Q: What does r2SCAN give for Cs₂Cu₃AcF₁₂ (No. 166)?
A: The states at Fermi level with spin-orbit coupling is 0.04 per eV per atom.

Q: What does r2SCAN give for Sc₆PtGa₅ (No. 65)?
A: The states at Fermi level with spin-orbit coupling is 0.48 per eV per atom.

Task: estimate the r2SCAN result for Dy₃Ir₃Ga₈ (No. 71).
Answer: states at Fermi level with spin-orbit coupling 0.43 per eV per atom

Task: estimate the r2SCAN result for Pd₅ZnSb (No. 123).
Answer: states at Fermi level with spin-orbit coupling 0.31 per eV per atom

Task: estimate the r2SCAN result for CaAuGa₆ (No. 123).
Answer: states at Fermi level with spin-orbit coupling 0.26 per eV per atom

Task: estimate the r2SCAN result for Pd₇As₂Te (No. 139).
Answer: states at Fermi level with spin-orbit coupling 0.49 per eV per atom

Q: What does r2SCAN give for Ca₂PtAu (No. 225)?
A: The states at Fermi level with spin-orbit coupling is 0.55 per eV per atom.

Task: estimate the r2SCAN result for Sr₅Ga₅Bi (No. 187).
Answer: states at Fermi level with spin-orbit coupling 0.14 per eV per atom

Task: estimate the r2SCAN result for La₆IrIn₂ (No. 189).
Answer: states at Fermi level with spin-orbit coupling 1.08 per eV per atom

Task: estimate the r2SCAN result for HfZrTiNi₂Pd₂As₄ (No. 6).
Answer: states at Fermi level with spin-orbit coupling 0.10 per eV per atom

Q: What does r2SCAN give for Mg₆AuIn (No. 123)?
A: The states at Fermi level with spin-orbit coupling is 0.33 per eV per atom.

Task: estimate the r2SCAN result for TaVPd₄ (No. 47).
Answer: states at Fermi level with spin-orbit coupling 0.60 per eV per atom